TlBiSe<sub>2</sub> [R-3m] by r2SCAN+rVV10 => vibrational Helmholtz energy A<sub>vib</sub> at 50 K 14 meV atom⁻¹, vibrational Helmholtz energy A<sub>vib</sub> at 100 K 4 meV atom⁻¹, vibrational Helmholtz energy A<sub>vib</sub> at 200 K -31 meV atom⁻¹, vibrational Helmholtz energy A<sub>vib</sub> at 298 K -78 meV atom⁻¹, vibrational Helmholtz energy A<sub>vib</sub> at 600 K -266 meV atom⁻¹, vibrational Helmholtz energy A<sub>vib</sub> at 1000 K -576 meV atom⁻¹
BaLa<sub>2</sub>(TeO<sub>6</sub>)(O<sub>2</sub>) [P-1] by r2SCAN => vibrational Helmholtz energy A<sub>vib</sub> at 50 K 58 meV atom⁻¹, vibrational Helmholtz energy A<sub>vib</sub> at 100 K 55 meV atom⁻¹, vibrational Helmholtz energy A<sub>vib</sub> at 200 K 42 meV atom⁻¹, vibrational Helmholtz energy A<sub>vib</sub> at 298 K 20 meV atom⁻¹, vibrational Helmholtz energy A<sub>vib</sub> at 600 K -82 meV atom⁻¹, vibrational Helmholtz energy A<sub>vib</sub> at 1000 K -275 meV atom⁻¹
K2Ti(IO3)6 [R-3] by r2SCAN => vibrational Helmholtz energy A<sub>vib</sub> at 50 K 61 meV atom⁻¹, vibrational Helmholtz energy A<sub>vib</sub> at 100 K 59 meV atom⁻¹, vibrational Helmholtz energy A<sub>vib</sub> at 200 K 46 meV atom⁻¹, vibrational Helmholtz energy A<sub>vib</sub> at 298 K 24 meV atom⁻¹, vibrational Helmholtz energy A<sub>vib</sub> at 600 K -77 meV atom⁻¹, vibrational Helmholtz energy A<sub>vib</sub> at 1000 K -267 meV atom⁻¹
AgFeCr<sub>4</sub>Se<sub>8</sub> [F-43m] by r2SCAN => vibrational Helmholtz energy A<sub>vib</sub> at 50 K 31 meV atom⁻¹, vibrational Helmholtz energy A<sub>vib</sub> at 100 K 27 meV atom⁻¹, vibrational Helmholtz energy A<sub>vib</sub> at 200 K 9 meV atom⁻¹, vibrational Helmholtz energy A<sub>vib</sub> at 298 K -21 meV atom⁻¹, vibrational Helmholtz energy A<sub>vib</sub> at 600 K -154 meV atom⁻¹, vibrational Helmholtz energy A<sub>vib</sub> at 1000 K -390 meV atom⁻¹
Rb2CoSe2 [Ibam] by r2SCAN+rVV10 => vibrational Helmholtz energy A<sub>vib</sub> at 50 K 19 meV atom⁻¹, vibrational Helmholtz energy A<sub>vib</sub> at 100 K 12 meV atom⁻¹, vibrational Helmholtz energy A<sub>vib</sub> at 200 K -17 meV atom⁻¹, vibrational Helmholtz energy A<sub>vib</sub> at 298 K -58 meV atom⁻¹, vibrational Helmholtz energy A<sub>vib</sub> at 600 K -227 meV atom⁻¹, vibrational Helmholtz energy A<sub>vib</sub> at 1000 K -512 meV atom⁻¹
ZnAuF6 [P21/c] by r2SCAN => vibrational Helmholtz energy A<sub>vib</sub> at 50 K 48 meV atom⁻¹, vibrational Helmholtz energy A<sub>vib</sub> at 100 K 45 meV atom⁻¹, vibrational Helmholtz energy A<sub>vib</sub> at 200 K 31 meV atom⁻¹, vibrational Helmholtz energy A<sub>vib</sub> at 298 K 8 meV atom⁻¹, vibrational Helmholtz energy A<sub>vib</sub> at 600 K -103 meV atom⁻¹, vibrational Helmholtz energy A<sub>vib</sub> at 1000 K -307 meV atom⁻¹
CaLaAgTe<sub>3</sub> [P2<sub>1</sub>/m] by r2SCAN+rVV10 => vibrational Helmholtz energy A<sub>vib</sub> at 50 K 18 meV atom⁻¹, vibrational Helmholtz energy A<sub>vib</sub> at 100 K 11 meV atom⁻¹, vibrational Helmholtz energy A<sub>vib</sub> at 200 K -18 meV atom⁻¹, vibrational Helmholtz energy A<sub>vib</sub> at 298 K -58 meV atom⁻¹, vibrational Helmholtz energy A<sub>vib</sub> at 600 K -227 meV atom⁻¹, vibrational Helmholtz energy A<sub>vib</sub> at 1000 K -511 meV atom⁻¹
α-VO(SO<sub>4</sub>) by r2SCAN+U+rVV10 => vibrational Helmholtz energy A<sub>vib</sub> at 50 K 97 meV atom⁻¹, vibrational Helmholtz energy A<sub>vib</sub> at 100 K 96 meV atom⁻¹, vibrational Helmholtz energy A<sub>vib</sub> at 200 K 89 meV atom⁻¹, vibrational Helmholtz energy A<sub>vib</sub> at 298 K 77 meV atom⁻¹, vibrational Helmholtz energy A<sub>vib</sub> at 600 K 8 meV atom⁻¹, vibrational Helmholtz energy A<sub>vib</sub> at 1000 K -133 meV atom⁻¹
Ba3Cr2WO9 [P63/mmc] by r2SCAN+U => vibrational Helmholtz energy A<sub>vib</sub> at 50 K 61 meV atom⁻¹, vibrational Helmholtz energy A<sub>vib</sub> at 100 K 60 meV atom⁻¹, vibrational Helmholtz energy A<sub>vib</sub> at 200 K 49 meV atom⁻¹, vibrational Helmholtz energy A<sub>vib</sub> at 298 K 31 meV atom⁻¹, vibrational Helmholtz energy A<sub>vib</sub> at 600 K -62 meV atom⁻¹, vibrational Helmholtz energy A<sub>vib</sub> at 1000 K -240 meV atom⁻¹
perovskite KMgH<sub>3</sub> by r2SCAN => vibrational Helmholtz energy A<sub>vib</sub> at 50 K 111 meV atom⁻¹, vibrational Helmholtz energy A<sub>vib</sub> at 100 K 110 meV atom⁻¹, vibrational Helmholtz energy A<sub>vib</sub> at 200 K 103 meV atom⁻¹, vibrational Helmholtz energy A<sub>vib</sub> at 298 K 91 meV atom⁻¹, vibrational Helmholtz energy A<sub>vib</sub> at 600 K 27 meV atom⁻¹, vibrational Helmholtz energy A<sub>vib</sub> at 1000 K -106 meV atom⁻¹
AgTaF6 [P-31c] by r2SCAN => vibrational Helmholtz energy A<sub>vib</sub> at 50 K 45 meV atom⁻¹, vibrational Helmholtz energy A<sub>vib</sub> at 100 K 40 meV atom⁻¹, vibrational Helmholtz energy A<sub>vib</sub> at 200 K 18 meV atom⁻¹, vibrational Helmholtz energy A<sub>vib</sub> at 298 K -12 meV atom⁻¹, vibrational Helmholtz energy A<sub>vib</sub> at 600 K -144 meV atom⁻¹, vibrational Helmholtz energy A<sub>vib</sub> at 1000 K -376 meV atom⁻¹
C<sub>2</sub>H<sub>10</sub>As<sub>2</sub>N<sub>2</sub>O<sub>4</sub> [C2/c] by r2SCAN+rVV10 => vibrational Helmholtz energy A<sub>vib</sub> at 50 K 208 meV atom⁻¹, vibrational Helmholtz energy A<sub>vib</sub> at 100 K 206 meV atom⁻¹, vibrational Helmholtz energy A<sub>vib</sub> at 200 K 200 meV atom⁻¹, vibrational Helmholtz energy A<sub>vib</sub> at 298 K 189 meV atom⁻¹, vibrational Helmholtz energy A<sub>vib</sub> at 600 K 137 meV atom⁻¹, vibrational Helmholtz energy A<sub>vib</sub> at 1000 K 30 meV atom⁻¹